CuGaCl2I2 in P1, Br substituting for Cl (site 1 of 2), 1 in 12 by r2SCAN+D4 => theoretical widest band gap in the vicinity of the Fermi level 2.387 eV, theoretical energy separation between the highest filled and lowest empty states 2.387 eV